Computed values

The band of the Al-Mo stretch of Mo bonded to four Al, two Cl and O (mixed with the motion of the slab's own bonds; one mode per cell) at the reacting site after the step MoO2Cl2 → MoOCl2* + O* on pristine Al(111) (1.1 nm² per periodic cell) was studied in r2SCAN+rVV10 (remark: not checked against measurements; the product may have lower forms; less sure, as it couples to atoms that were held), where its IR intensity per cell from the dynamic dipole normal to the surface equals 0.3 km/mol.
A Cu interstitial in α-Al2O3 (R-3c, no. 167) (total spin moment of 2 μB in the +3 charge state and 1 μB in the +2 charge state) was studied in HSE06 (remark: such values missed their lab check), where its emission linewidth at 0 K for electron capture by the +3 charge state equals 0.73 eV.
A pair made of B on the Si site and S on the C site in 4H-SiC (P63mc, no. 186) (energetically preferred configuration in each charge state) was studied in DD-r2SCAN (remark: not checked against measurements), where its lowest eigenvalue of the elastic dipole tensor in charge state +1, with the Fermi level at the VBM (positive for lattice expansion) equals -0.3 eV, its P_2 (principal elastic dipole components ordered P_1 ≤ P_2 ≤ P_3, positive = expansive), q = +1, E_F = E_VBM equals 3.7 eV and its P_max(q = +1, E_F = E_VBM), largest eigenvalue of the elastic dipole tensor (positive = expansion) equals 7.3 eV.
Within rev-vdW-DF2, (CH3)2NNH2* dissociation to CH3N(CH2)NH2* and H* on the PhEt-covered Ru(0001) surface (1.3 PhEt/nm²) (1.59 nm² cell, PhEt: ethylbenzene) (remark: this method missed its lab check on clean surfaces' barriers) is found to have an energy barrier for the surface reaction from the adsorbed initial state of 0.73 eV.
Within HSE06 ΔSCF on r2SCAN+rVV10 geometries, a C atom (in C5H7O2, which has no bond to the surface; bonded to 3 H and C; one of 2 alike) of reacted acetylacetone (enol) (split into C5H7O2 (with no bond to the surface) and H (on N)) on (10-10)-oriented β-Si3N4 with surface concentrations of 4.5 × 10¹⁴ NH2/cm² and 4.5 × 10¹⁴ NH/cm² (surface coverage 0.76 nm⁻²) (remark: not checked against measurements; other products may be lower) is found to have a core-level C 1s binding-energy shift relative to C bonded to 3 H and C in gaseous Hacac, a mean over 2 such atoms of -1.82 eV.
Within HISS, W_Ga defect near the interface between amorphous HfO2 and the amorphous InGa3Zn2O8 beneath it (0.9 Å into the amorphous InGa3Zn2O8 from interface 2, at a site bonded to 4 O, Fermi level at the VBM of amorphous InGa3Zn2O8, against bcc W and α-Ga) (remark: one site in one model; includes a wider rearrangement of the stack; not converged with the cell's size; a hybrid's energy for a metal is a doubtful reference; not checked against measurements) is found to have an E^f (q = +3) of -8.81 eV.
Within r2SCAN ΔSCF on r2SCAN+rVV10 geometries, a surface Ru atom (bonded to 6 Al and 4 Ru, and to 2 C of the adsorbate; 0.2 Å above the adsorbate-free surface's top heavy atom) beside intact adsorbed NiCp2 on bare RuAl(110) (coverage 1.00 per nm²) (remark: its lab check passed, but had no case like this; partly dissociated, with a bond stretched by over 18%) is found to have a ΔBE(Ru 3d5/2) vs. the substrate peak of 0.33 eV, an initial-state term of ΔE_B(Ru 3d5/2) relative to the substrate line of 0.31 eV and a final-state (screening) contribution to the Ru 3d5/2 binding energy shift from the substrate line of 0.02 eV.
Al on Si's site next to interstitial H in ZrSiO4 (I41/amd) (charge -1, spin 1/2, about C1 symmetry, nucleus: O with 1 Si at 1.61 Å and 2 Zr at 2.17 to 2.19 Å, 2.17 Å from the atom with the most spin) was studied in PBEsol on HSE06 geometries (remark: this charge is never the stable one), where its ¹⁷O isotropic hyperfine coupling constant equals 4.54 MHz, its electron–nuclear dipolar coupling constant T for ¹⁷O (A∥ = A_iso + 2T) equals -1.03 MHz and its spin-up minus spin-down electron count in the atom's Voronoi cell equals 0.028 electrons.
An F atom (in C5HF6O2; bonded to C; F-C 1.33 Å; one of 3 alike) of reacted hexafluoroacetylacetone (enol) (split into C5HF6O2 (on Hf) and H (on O)) on (001) facet of monoclinic-phase HfO2, fluorinated to 7.6 bridging F per nm² (surface coverage 0.95 nm⁻²) was studied in HSE06 ΔSCF on r2SCAN+rVV10 geometries (remark: not checked against measurements; one of several forms of this termination; the surface is metastable, as it has a lower form; other products may be lower), where its core-level F 1s binding-energy shift (relative to F bonded to C in gaseous Hhfac, F-C 1.35 Å) equals -0.60 eV.
Within PBEsol, the band of the bend of OH bonded to two Zn (mixed with the bend of OH bonded to Ga; bend of OH bonded to Al and In; the higher in wavenumber of 2 such; one mode per cell) at the reacting site before the step O-H* + O-AlCl2* → (O)2AlCl* + HCl (earlier: AlCl3 monomer binds at O-H and loses Cl as HCl) on a-InGaZnO4 surface at a coverage of 6.9 OH/nm² (1.2 nm² per periodic cell) (remark: such values missed their lab check in r2SCAN+rVV10; one small patch, and a learned potential made the glass; other bonds also changed, which the equation doesn't show) is found to have a harmonic wavenumber of 894 cm^-1.
CHCOH adsorbed on Ir(100) was studied in r2SCAN+rVV10//rev-vdW-DF2 (remark: the same calculation in rev-vdW-DF2 missed its lab check on binding energies), where its ΔG of adsorption at 200 °C and a pressure of 10 Pa, harmonic adsorbate model equals -3.36 eV, its ΔG of adsorption at 300 °C and a pressure of 10 Pa, harmonic adsorbate model equals -3.07 eV and its ΔG of adsorption at 400 °C and a pressure of 10 Pa, harmonic adsorbate model equals -2.79 eV.
a single Cr atom adsorbed on Ta(100) was studied in r2SCAN+rVV10 (remark: this method missed its lab check on metal adatoms; functionals disagree on its spin), where its adatom adsorption energy, E_ads = E(slab+atom) − E(slab) − E(atom) equals -3.045 eV.